Mg-doped tetragonal (P42/nmc) ZrO2 with Mg on 6.25% of cation sites and compensating vacancies on 3.12% of O sites, clamped to the polar phase's (001) plane at 0% biaxial strain, in its own lowest orientation, one quasi-random Zr30Mg2O62 cell by r²SCAN+rVV10 (remark: the tetragonal cell is distorted, and is tetragonal only on average) => volume per cation site 33.66 Å^3, average biaxial film stress σf (compressive negative) 1.7 GPa
amorphous indium gallium oxide with an atomic In:Ga ratio of 1:2, O atom (bonded to 3 Ga; 2.77 Å from the defect) at interstitial H (charge -1; as H on metal; nearest metals Ga at 1.5 Å, Ga at 2.1 Å, In at 2.8 Å, Ga at 2.8 Å and In at 2.9 Å) by LAK on r²SCAN geometries (remark: such values missed their lab check; a learned potential made the glass; usually not the lowest form at this charge) => ¹⁷O quadrupolar coupling constant C_Q 5.16 MHz
wurtzite AlN with Sc on 50% of the cation sites, with the dopants filling whole columns along c, stress-free, Al24Sc24N48 cell, single domain by DFT (LDA) (remark: functionals disagree widely) => clamped-film piezoelectric coefficient d33,f along c 43.51 pm/V
reaction Co(EtCp)* + H* → Co* + EtCpH* on Al/Co-terminated CoAl(110), EtCpH: 1-ethylcyclopentadiene by harmonic transition-state theory on optB88-vdW//rev-vdW-DF2 (remark: the same calculation in rev-vdW-DF2 missed its lab check on barriers; the saddle is only one stage's, and another may be higher; DFT didn't follow the whole path) => log10 of the forward reaction rate per site in s⁻¹ at unit coverages and 200 °C -11.2, log10 of the forward reaction rate per site in s⁻¹ at unit coverages and 300 °C -7.3, log10 of the forward reaction rate per site in s⁻¹ at unit coverages and 400 °C -4.6
subsurface interstitial O under the Si-terminated tetragonal WSi2(112) surface, 1.2 O atoms/nm², most stable site 2.15 to 4.3 Å deep by r²SCAN+rVV10 on rescaled rev-vdW-DF2 geometries (remark: the same calculation in rev-vdW-DF2 missed its lab check on pure metals) => absorption energy (μ_O = E(H2O) − E(H2), gas-phase references, exothermic negative) 2.87 eV, relative energy vs. surface O 4.02 eV
bare m-ZrO2(-111) surface, ordered monolayer of the alcohol C12H26O (R-OH → RO* + H*, R = dodecyl, H* on a surface anion), 2.25 molecules per nm², 1 per cell by r²SCAN+rVV10 on rev-vdW-DF2 geometries (remark: this kind of calculation missed its lab check; such changes were mostly too negative) => Φ_coated − Φ_uncoated (step in E_vac at zero band bending) -0.50 eV
amorphous Si3N4 with 4.3×10¹⁴ cm⁻² NH2 and 4.3×10¹⁴ cm⁻² NH, bis(2,4-dimethylpentadienyl)ruthenium adsorbed on a full inhibitor layer of acetylacetone (enol) (bound by Hacac + NH2* → C5H7O2* + NH3; 3.4 per nm²), 1.16 nm² cell, gas at 10 Pa by transition-state theory on r²SCAN+rVV10 (remark: not checked against measurements; one patch of a glass that a learned potential made; the slab has a lower form; with estimated vibrations) => log10 of the equilibrium fractional coverage of the molecular (non-dissociated) precursor state at 250 °C, ignoring its reactions -9.3
gaseous Hhfac, name: hexafluoroacetylacetone (enol) by binary-encounter-Bethe (BEB) theory on Hartree-Fock orbitals with an ωB97M-V threshold => maximum total ionisation cross section by electron impact 15.0 Å²
gas-phase dissociative electron attachment e⁻ + MoCpH(CO)3 → MoCp(CO)3 + H⁻ by ωB97M-V//ωB97X-D3(BJ) (remark: not checked against measurements) => thermochemical reaction threshold ΔE(0 K) 2.08 eV
bare monoclinic HfO2(001), etch step *HfBr2 + HBr(g) → *HfBr2-Br + H (on 1 O) (HBr splitting its H-Br bond; once the site has reacted with 2 HBr), 1.06 nm² cell by RPBE//r²SCAN+rVV10 (remark: not checked against measurements; other bonds change too; the product isn't quite the equation's; the surface is metastable, as it has a lower form) => activation barrier in the reverse direction 0.93 eV
CHC(O)CHC adsorbed on the Mo (110) facet by rev-vdW-DF2 => net Bader charge of the adsorbate -2.15 e, change in work function due to adsorption of one adsorbate per 1.12 nm² -0.12 eV, highest-frequency harmonic mode of the adsorbate 2998 cm^-1
4H-CSi, Fe substitutional on Si (Fe_Si), 4H polytype, charge 0, spin 2, on the hexagonal site of Si, about Cs symmetry, nucleus: Si with 4 C at 1.88 to 1.90 Å, 3.07 Å from the atom with the most spin, mean of 2 alike by r²SCAN on HSE06 geometries => spin-up minus spin-down electron count in the atom's Voronoi cell 0.010 electrons
Mo-terminated A15 Mo3Si(100) with a flat, clean surface, primitive surface cell by LAK + Boltzmann transport (remark: the same calculation in r2SCAN missed its lab check on pure metals) => complement of the specularity parameter, 1 - p (0 for specular scattering) 0.097, excess resistivity × film thickness per surface, thick-film limit, mean over current directions 1.94 μΩ cm nm, (ρ − ρ_bulk)·t per surface of a thick film (current along the lower-ρ of two perpendicular surface axes) 1.79 μΩ cm nm, added resistivity times thickness per surface of a thick film, current along the more resistive of two perpendicular surface axes 2.10 μΩ cm nm, diffuse scattering fraction 1 - p before relaxation (0 for specular scattering) 0.117, (ρ_film − ρ0)·t/2 for a thick film with two identical, totally diffuse surfaces 20.15 μΩ cm nm
8-cation-layer CeO2(111) slab (fluorite, Fm-3m) in vacuum, bare by one-shot HSE06 on r²SCAN+rVV10 orbitals and geometries (remark: this method missed its lab check; the k-mesh can miss a band edge) => IE from the bulk valence band edge (two-face mean) 7.24 eV
aqueous conversion of [Fe(C4H5O4)(OH)(H2O)4]⁺ (octahedral, sextet, ligand bound by 1 carboxyl O, protonated at carboxyl O) to [Fe(C4H4O4)(H2O)4]⁺ (octahedral, sextet, ligand bound by 2 carboxyl O), balanced by liquid water; ligand, in any protonation state: succinate by PBE0-D3(BJ)/SMD//B3LYP-D4 with no outer waters (remark: not checked against measurements) => ΔG⦵ at 25 °C 11.5 kJ mol⁻¹
gas-phase silyl group transfer between AlF3 and SiH2Cl2 producing Al(SiHCl2)F2 and HF by transition-state theory with Eckart tunneling on r²SCAN-D4//ωB97X-D3(BJ) (remark: not checked against measurements) => log₁₀[k∞(100 °C)/(cm³ molec⁻¹ s⁻¹)] -35.5, log₁₀[k∞(200 °C)/(cm³ molec⁻¹ s⁻¹)] -30.8, log₁₀[k∞(300 °C)/(cm³ molec⁻¹ s⁻¹)] -27.8, log₁₀[k∞(400 °C)/(cm³ molec⁻¹ s⁻¹)] -25.6
the gas-phase ion-pair formation e⁻ + AlH2(NH2) → AlH2⁺ + NH2⁻ + e⁻ by B2GP-PLYP-D3(BJ)//ωB97X-D3(BJ) (remark: not checked against measurements) => thermochemical reaction threshold ΔE(0 K) 11.04 eV
bixbyite In2O3 in Ia-3, cubic, Si substitutional on In (Si_In), charge +1, S6 symmetry, local vibrational mode: the highest of 3 found about its light atoms, mostly of atoms other than the defect's Si by DFT-r2SCAN (remark: its lab check passed, but had no case like this; further local modes may be missing) => harmonic frequency 666 cm^-1
isolated neutral Zn–Se diatomic system, lowest electronic state found, spin-unrestricted by scalar-relativistic r²SCAN => ⟨S²⟩ at 0.25 Å 2.00, ⟨S²⟩ at 0.3 Å 0.00, ⟨S²⟩ at 0.35 Å 0.00, ⟨S²⟩ at 0.4 Å 0.00, ⟨S²⟩ at 0.45 Å 6.00, ⟨S²⟩ at 0.5 Å 2.01
gaseous HfCp2Me⁺, singlet, cation of: bis(cyclopentadienyl)(methyl)hafnium by ωB97X-D3(BJ) => zero-point energy 5.586 eV
bare rutile TiO2(110), ordered monolayer of the thiol C8H18S (R-SH → RS* + H*, R = octyl, H* on a surface anion), 5.23 molecules per nm², 2 per cell by r²SCAN+rVV10 on rev-vdW-DF2 geometries (remark: not checked against measurements; sensitive to the slab's thickness; not every molecule is bonded to the surface; protons moved, so the layer isn't quite the equation's product) => per-molecule reaction energy ΔEr (from the uncoated surface and gaseous reactant, ΔEr < 0 favorable) -1.27 eV
gas-phase dissociation MoCl3(OEt) → MoCl2(OEt) + Cl by B2GP-PLYP-D3(BJ)//ωB97X-D3(BJ) (remark: not checked against measurements) => bond dissociation energy (BDE) at 0 K 3.47 eV
α-cristobalite SiO2(101) with 4.9 Q3 silanols (single Si-OH) per nm², reaction O-SiMe2(NMe2)* → O-SiHMe2* + MeN=CH2 (β-hydride elimination; following O-H* + SiMe2(NMe2)2 → O-SiMe2(NMe2)* + HNMe2; the grafted Si is bonded to one O of the surface), 1.63 nm² cell by HSE06-D3(BJ)//r²SCAN+rVV10 (remark: not checked against measurements) => ΔE_rxn (separated products) 2.40 eV, E_rxn, adsorbed final state, no desorption 2.13 eV, energy needed to release the adsorbed product into the gas phase 0.27 eV
bare Mo(110) surface relative to amorphous SiO2 with 4.1 OH nm⁻², initial uptake of MoOCl4 after the inhibitor (dimethylamino)trimethylsilane (100 Pa; a full layer wherever it stays), precursor at 10 Pa by transition-state theory on rev-vdW-DF2//r²SCAN+rVV10 (no better than guessing on published processes) (remark: this method missed its lab check on sticking probabilities; first steps on ideal surfaces, not a film's selectivity; one patch of a glass that a learned potential made; the slab has a lower form; this approach missed its lab check on selectivity; uptake on Mo(110) may be too high) => orders of magnitude by which uptake on Mo(110) is faster than on SiO2 at 250 °C 20.2
ScSi in Cmcm, (111) surface, outer planes as cut: Si/Si/Sc/Sc at depths of 0.0/1.7/1.9/2.5 Å, axes: 4.0 × 9.9 × 3.7 Å by RPBE//rev-vdW-DF2 (remark: not checked against measurements) => WF 4.9 eV
rs-AlN with 41.7 cation% Sc, stress-free, one quasi-random Al28Sc20N48 cell by DFT (LDA) (remark: the same calculation in r2SCAN+rVV10 missed its lab check) => total energy difference with respect to the wurtzite phase -119.2 meV per formula unit
the reaction 3 Ir(EtCp)(cod)(g) + 5 SiH2Cl2(g) → Ir3Si5(s) + 3 cyclo[C(CHCH3)CHCHCHCH](g) + 3 CHCCCH(g) + 6 C2H2(g) + 21/2 H2(g) + 10 HCl(g), cod: 1,5-cyclooctadiene by RPBE//rev-vdW-DF2 (remark: this method missed its lab check, putting depositions too far uphill) => reaction energy (electronic) 30.60 eV, reaction Gibbs energy at 200 °C with all gaseous species at partial pressures of 1 bar 9.52 eV, reaction Gibbs energy at 300 °C with all gaseous species at partial pressures of 1 bar 5.83 eV, reaction Gibbs energy at 400 °C with all gaseous species at partial pressures of 1 bar 2.10 eV
reaction Co(iPr-dad)2(g) + 2 SiH4(g) → CoSi2(s) + 4 CH3CHCH2(g) + 4 HCN(g) + 6 H2(g), iPr-dad: 1,4-diisopropyl-1,4-diazabutadiene by r²SCAN+rVV10//rev-vdW-DF2 (remark: this method missed its lab check, putting depositions too far uphill) => reaction energy (electronic) 7.53 eV, reaction Gibbs energy at 200 °C with all gaseous species at partial pressures of 1 bar -1.63 eV, reaction Gibbs energy at 300 °C with all gaseous species at partial pressures of 1 bar -3.29 eV, reaction Gibbs energy at 400 °C with all gaseous species at partial pressures of 1 bar -4.95 eV
OH adsorbate layer on the N termination of ε-TaN(10-11), 1.12 nm² cell by r²SCAN+rVV10//rev-vdW-DF2 (remark: not checked against measurements; at best metastable in rev-vdW-DF2) => E_f per adsorbate at 11.6 nm⁻² (average, referenced to H2O(g) and H2(g)) -1.59 eV, E_f per adsorbate at 12.5 nm⁻² (average, referenced to H2O(g) and H2(g)) -1.41 eV
HF/α-MoO3(010) adsorption system (7.0 molecules nm⁻², initially clean surface), reaction HF(g) → HF(surface, split or whole), 1.29 nm² cell by HSE06//r²SCAN+rVV10 (remark: not checked against measurements; a rebuilt layer, which a real surface needn't reach; the slab may be too thin) => ΔEr averaged over coverage from 0 to this value -0.40 eV, average reaction energy from 5.4 per nm² to this coverage -0.61 eV
amorphous In-Ga-Zn oxide (In:Ga:Zn = 4:2:3), Zn atom (bonded to 4 O at 1.93 to 2.01 Å), defect-free, quenched sample 1 by r²SCAN with semicore states (remark: such values missed their lab check; a learned potential made the glass; the sign means little, as η is near 1) => nuclear quadrupole coupling constant C_Q of ⁶⁷Zn -14.2 MHz
w-CoO(0001) with a bridging OH density of 5.7 × 10¹⁴ cm⁻² (Co native oxide model), reaction MoOF4 → MoOF3* + F*, 1.40 nm² cell, gas at 10 Pa by transition-state theory on HSE06-D3(BJ)//r²SCAN+rVV10 (remark: r2SCAN+rVV10 missed its lab check on sticking probabilities; a higher saddle may lie on the way; includes a rearrangement of the surface; other bonds change too) => Arrhenius parameter Ea for the rate constant from the adsorbed state at 250 °C 0.75 eV, log10[k(250 °C)/s⁻¹] for the adsorbed precursor state reacting 5.8, lg(rf / s⁻¹) per site, reverse reaction excluded, T = 250 °C 4.2